Computed values

Formula; Symmetry; Case; Method; Remark; Surface energy [J/m²]
ScPdAu4; C2/m, monoclinic; (010) face, 8.6 Å film; DFT-PBEsol; -; 1.38
MgZnSe2; Pna21, orthorhombic; (110) face, 10.7 Å film; PET-OMat-S (machine-learned potential); -; 0.49
FeCoPt2; I4/mmm, tetragonal; (100) face, 7.5 Å film; DFT-HSE06; doubtful: it includes the strain energy of another functional's geometry; 2.31
TiVMoPt; F-43m, cubic; (110) face, 4.3 Å film; PET-MAD-S 1.6 (machine-learned potential); -; 2.41
RhPd3As8; R-3, rhombohedral; (0001) face, 10.4 Å film; DFT-HSE06; doubtful: it includes the strain energy of another functional's geometry; 1.26
ScNi2B2C; I4/mmm, tetragonal; (100) face, 6.7 Å film; DFT-r2SCAN; -; 2.52
Sc4SnC2Se; P-6m2, hexagonal; (11-20) face, 6.8 Å film; PET-MAD-S 1.6 (machine-learned potential); -; 1.48
YInSn; P3m1, trigonal; (11-20) face, 11.4 Å film; DFT-r2SCAN; -; 0.60
CdZn2SSe2; I-4m2, tetragonal; (100) face, 6.0 Å film; DFT-r2SCAN; -; 0.45
Ag5Cu3; C2/m, monoclinic; (100) face, 13.5 Å film; DFT-r2SCAN; -; 1.23
Ga3N2P; Imm2; (100) surface, 8.5 Å film; PET-OMAD-S (machine-learned potential); -; 1.07
MgAg2GeS4; I-4, tetragonal; (100) face, 14.1 Å film; PET-OMat-S (machine-learned potential); -; 0.49
Fe2PtNi4; Cm, monoclinic; (010) face, 5.1 Å film; r2SCAN+rVV10; doubtful: it includes the strain energy of another functional's geometry; 2.65
InGa4As4Sb; Imm2, orthorhombic; (010) face, 8.3 Å film; DFT-PBEsol; -; 0.60
NaNdO2; I41/amd, tetragonal; (001) face, 5.3 Å film; PBEsol+SOC; -; 0.65
FePd6Au5; Cmmm, orthorhombic; (010) face, 17.9 Å film; DFT-r2SCAN; -; 1.35
BaSe3; Cmcm, orthorhombic; (001) face, 8.8 Å film; vdW-DF3-opt1; doubtful: it includes the strain energy of another functional's geometry; 0.34
NbIr5Ga4; P4/mmm, tetragonal; (110) face, 6.2 Å film; DFT-HSE06; doubtful: it includes the strain energy of another functional's geometry; 2.11
Nb2IrSi2; P4/mbm; (100) surface, 12.2 Å film; DFT-r2SCAN; -; 2.43
Ta2CN; P-6m2, hexagonal; (11-20) face, 7.4 Å film; DFT (LDA); doubtful: it includes the strain energy of another functional's geometry; 3.35
PtCu4Ga; P-3m1; (10-10) surface, 10.8 Å film; DFT-r2SCAN; -; 1.36
Rb3LaCl6; C2/m; (010) surface, 8.0 Å film; r2SCAN+D3(BJ)-ATM+SOC; doubtful: it includes the strain energy of another functional's geometry; 0.17
EuFe2P2; I4/mmm, tetragonal; (101) face, 7.1 Å film; DFT-r2SCAN; -; 1.21
La2Pd6Sn; P-3m1, trigonal; (10-11) face, 15.4 Å film; DFT-PBEsol; -; 1.22
In2Cu2Sn; C2/c, monoclinic; (001) face, 5.7 Å film; DFT-PBEsol; -; 0.67
Pd2CuIn; P3m1, trigonal; (11-20) face, 4.4 Å film; DFT-PBEsol; -; 1.23
Rb2VCl3F; Immm, orthorhombic; (100) face, 6.3 Å film; MACE-MPA-0 (machine-learned potential); not the ground state; 0.23
Mg4PtCu; I422, tetragonal; (100) face, 9.6 Å film; HSE12s; doubtful: it includes the strain energy of another functional's geometry; 1.15
Pd3Ni7; C2/m, monoclinic; (100) face, 19.1 Å film; DFT-HSE06; doubtful: it includes the strain energy of another functional's geometry; 1.24
Ba2Ir3O8; C2/m, monoclinic; (110) face, 16.7 Å film; MACE-MPA-0 (machine-learned potential); -; 0.73
La4SnSe3; I4/mmm, tetragonal; (100) face, 6.1 Å film; DFT-r2SCAN; -; 0.59
Ta3W; R-3m, rhombohedral; (0001) face, 4.7 Å film; r2SCAN+SOC; doubtful: it includes the strain energy of another functional's geometry; 3.21